Formula  Space group  Theory  Remark  Result
MgGa2Te3Se  P1  r2SCAN meta-GGA  -  orientationally averaged effective hole mass (harmonic average) 0.371 m₀; VRH shear modulus G 17.60 GPa; Young's modulus E in the Hill approximation 44.47 GPa; Γ-point frequency of the computational cell's topmost phonon branch 268.9 1/cm; ΔE_mix vs. I-4 MgGa2Te4 and I-4 MgGa2Se4 9.334 meV per atom; Hill-averaged Poisson ratio 0.263
trigonal Ga2AlPSb2  P3m1, No. 156  mTASK  -  orientationally averaged effective hole mass (harmonic average) 0.153 m₀
rhombohedral In5AlP6  R3, No. 146  DFT (PBEsol)  -  orientationally averaged effective hole mass (harmonic average) 0.211 m₀; VRH shear modulus G 33.50 GPa; Young's modulus E in the Hill approximation 86.59 GPa; elastic modulus C11 117.8 GPa; elastic modulus C12 50.47 GPa
AgZn2AlS3O  Cm  DFT-LDA  doubtful  orientationally averaged effective hole mass (harmonic average) 0.857 m₀